Calculated properties

When Al₀.₆₇Sc₀.₃₃N with dual cation substitution by Zn (8.33%) and Si (8.33%) in the layered-hexagonal (h-BN-type) phase, layers held planar (0 GPa, Al₂₄Sc₁₆Si₄Zn₄N₄₈ quasirandom supercell, single configuration) is calculated with r²SCAN+rVV10, the volume per cation site is 21.89 Å³ and the c/a ratio is 1.255.
When antipolar orthorhombic (Pbca) Hf0.5Zr0.5O2 with Lu on 6.25% of the cation sites and compensating vacancies on 1.56% of the O sites (clamped to the polar phase's (111) plane at 0% biaxial strain, in its own lowest orientation, one quasi-random Hf15Zr15Lu2O63 cell) is calculated with r²SCAN+rVV10, the volume per cation site is 33.58 Å³ and the mean in-plane stress (positive if tensile) is 0.5 GPa.
When Zn-substituted Pbca ZrO₂ (antipolar orthorhombic), Zn/(all cations) = 3.12%, compensating O vacancy site fraction = 1.56% (epitaxially strained to the (001) plane of the polar phase at +2% biaxial strain, in its own lowest-energy orientation, single Zr₃₁ZnO₆₃ SQS) is calculated with r²SCAN+rVV10, the volume per cation site is 34.30 Å³ and the mean in-plane stress (positive if tensile) is 6.6 GPa.
We ran r²SCAN+rVV10 on Gd-substituted polar orthorhombic HfO₂ with Gd on 6.25% of cation sites and 1.56% of the O sites vacant to compensate it (Hf₃₀Gd₂O₆₃ SQS (one configuration), (111) film strained biaxially by -3%, collective polarization reversal, o-t-o path) (remark: 4f levels left out) and found that its volume per cation site (at the transition state) is 32.93 Å³ and its calculated band gap (at the transition state) is 4.11 eV.